1. zinc monoxide, Ru on the Zn site (Ru_Zn), μ_tot(q = +1) = 5 μB, μ_tot(q = 0) = 4 μB: r2SCAN (remark: one charge would lose its carrier to a band; the carrier changes its orbital on the way; such barriers missed their lab check, and real ones can be far lower) classical capture barrier from the configuration-coordinate curves (hole capture at charge 0) 0.14 eV
2. gallium mononitride, Be–Ca complex (Be_Ga–Ca_Ga), μ_tot(q = -1) = 1 μB, μ_tot(q = -2) = 0 μB: HSE06 (remark: the pair isn't bound at some charges; from an extrapolated curve; such barriers missed their lab check, and real ones can be far lower) classical capture barrier from the configuration-coordinate curves (hole capture at charge -2) 0.30 eV